crystal  space group  theory  result
RhBaGe3  I4mm  r2SCAN meta-GGA  elastic constant (C11) 139 GPa; elastic constant (C12) 56.8 GPa; elastic constant (C13) 57.3 GPa; elastic constant (C33) 147 GPa; elastic constant (C44) 41.8 GPa; elastic constant (C66) 44.7 GPa
Zr3C2N  C2/c  r2SCAN meta-GGA  elastic constant (C11) 482 GPa; elastic constant (C12) 119 GPa; elastic constant (C13) 123 GPa; elastic constant (C22) 488 GPa; elastic constant (C23) 124 GPa; elastic constant (C33) 481 GPa
In3Ru2La3  C2/m  r2SCAN meta-GGA  elastic constant (C44) 35.7 GPa; elastic constant (C55) 16.3 GPa; elastic constant (C66) 47.0 GPa; elastic constant (C15) 2.6 GPa; elastic constant (C25) -3.6 GPa; elastic constant (C35) 0.3 GPa
Co3C2O10Se2  C2/m  r2SCAN+U  elastic constant (C11) 150 GPa; elastic constant (C12) 36.6 GPa; elastic constant (C13) 62.3 GPa; elastic constant (C22) 148 GPa; elastic constant (C23) 38.8 GPa; elastic constant (C33) 127 GPa